As substituting for Si at the Σ9 (221)[1-10] symmetric tilt grain boundary in diamond-cubic Si, substitution for Si, distance to boundary plane 0.7 Å, q = 0, one solute atom every 1.33 nm² | DFT (r2SCAN) (remark: not checked against measurements; a carrier is delocalized, so it depends on the cell's size) | segregation energy relative to a substitutional site in bulk Si (negative = favorable segregation) -0.10 eV